* Ba$_2$SH$_2$ in P$\bar{3}$m1, at 1.5 GPa: PBEsol volume 23.8 Å³ per atom
* GaBiO$_3$ in Cm: PBEsol mean electron effective mass 0.36 electron masses
* Ca$_3$PIBr$_2$ in P4/mmm: PBEsol mean electron effective mass 0.33 electron masses
* Sb3InSe2S2Te2 in Cm, on the lattice of Sb3GaSe2S2Te2: M05-2X calculated band gap 2.67 eV